When the reaction HBr* → Br* + H* on Si-terminated TiSi(210) (axes b < c < a) is calculated with RPBE//rev-vdW-DF2 (remark: not checked against measurements), the reaction energy (each species adsorbed separately) is -1.16 eV.